Calculated properties

According to r2SCAN meta-GGA, GaSb (F-43m) (in hydrostatic tension) has a shortest Ga–Sb bond length at peak stress among bonds present in the unstrained crystal of 3.03 Å and a length of the longest original Ga–Sb bond at the stress maximum of 3.03 Å.